## C2F2O5 (space group P4_12_12)
r2SCAN+rVV10 results
electrons per atom (filled shells, C 2p): 1.4
band centre from the valence band top (filled shells, C 2p): -5.73 eV
electrons per atom (filled shells, O 2p): 4.2
band centre from the valence band top (filled shells, O 2p): -3.09 eV
electrons per atom (filled shells, F 2p): 5.3
band centre from the valence band top (filled shells, F 2p): -4.66 eV

## Ga2Ir2Zn (space group P4/mbm)
r²SCAN results
permittivity at 633 nm (ε1): -4.8
permittivity at 633 nm (ε2): 15

## OTeTh (space group P4/nmm)
r²SCAN results
calculated gap slope with log volume: 2.33 eV
calculated least direct gap slope with log volume: 2.33 eV

## Cs2LaS4Tb (space group P2/m)
r2SCAN+rVV10 shifted to the HSE06 gap results
refractive index at long wavelengths: 2.16
electronic permittivity: 4.67
refractive index at 589 nm: 2.27
birefringence at long wavelengths: 0.071
birefringence at 589 nm: 0.089
Abbe number: 14

## AuBa2GaP (space group P2_1/m)
r2SCAN+rVV10 results
interband ε2 (0.5 eV): 19
interband ε2 (0.75 eV): 21
interband ε2 (1 eV): 12
interband ε2 (1.25 eV): 7.7
interband ε2 (1.5 eV): 7.1
interband ε2 (2 eV): 6.1

## La3RhIr2Sn3 (space group P-62m)
r²SCAN results
interband ε2 (0.5 eV): 44
interband ε2 (0.75 eV): 22
interband ε2 (1 eV): 20
interband ε2 (1.25 eV): 20
interband ε2 (1.5 eV): 22
interband ε2 (2 eV): 19

## Ra2Sb2Zn (space group Ibam)
r2SCAN+rVV10 results
field gradient Vzz (Ra): 8.78 ×10²¹ V/m²
field gradient's asymmetry (Ra): 0.88
field gradient Vzz (Zn): 0.31 ×10²¹ V/m²
field gradient's asymmetry (Zn): 0.72
quadrupole coupling size (Zn): 0.925 MHz
highest NQR line (Zn): 0.256 MHz

## O9Sb2Sr3Zn (space group P-3m1)
r²SCAN results
elastic constant (C11): 265 GPa
elastic constant (C12): 95.1 GPa
elastic constant (C13): 89.0 GPa
elastic constant (C33): 280 GPa
elastic constant (C44): 68.0 GPa
elastic constant (C14): 11.9 GPa

## BaF8Na2Th (space group C2)
r2SCAN shifted to the HSE06 gap results
refractive index at long wavelengths: 1.46
electronic permittivity: 2.14
refractive index at 589 nm: 1.47
birefringence at long wavelengths: 0.018
birefringence at 589 nm: 0.019
Abbe number: 88

## AgBa2In3Sn4 (space group P-4m2)
r²SCAN results
unscreened plasma energy of free electrons: 4.29 eV
least unscreened plasma energy over polarisations: 1.46 eV
lowest plasmon: 10.73 eV
plasmonic quality −ε1/ε2 at 633 nm: 0.02
sunlight absorbed by an opaque piece: 40 %
daylight through a 10 nm film: 20 %

## Cl5KZn2 (space group P2_1/m)
r2SCAN with spin–orbit coupling results
valence spin splitting: 0.00 meV
valence spin splitting coefficient α: 0.00 eV Å
conduction spin splitting: 0.00 meV
conduction spin splitting coefficient α: 0.00 eV Å

## Bi2SeTeY4 (space group P2/m)
r2SCAN+rVV10 results
calculated band gap: 0.00 eV

## Pd3Zn (space group Pmmn)
r²SCAN results
resistivity times mean free path along worst axis: 22.0 ×10⁻¹⁶ Ω m²

## Ba2Fe2O6Sr (space group I4/mmm)
r2SCAN+U results
bulk modulus: 110 GPa

## I6Na2Se (space group R-3)
r2SCAN+rVV10 results
hole mass (in the ab plane): 2.7 m_e
hole mass (along c): 1.7 m_e

## NaCa2ReO6 (space group P21/c)
r²SCAN results
mean Bader charge (Na): 0.87 e
mean Bader charge (Ca): 1.62 e
mean Bader charge (Re): 3.12 e
mean Bader charge (O): -1.21 e